Calculated properties

compound	space group	functional	C$_{44}$ [GPa]	C$_{55}$ [GPa]	C$_{66}$ [GPa]	C$_{15}$ [GPa]	C$_{25}$ [GPa]	C$_{35}$ [GPa]
Zr4CoPdP2	Pm	r²SCAN	103	77.0	92.2	-10.6	6.7	-5.4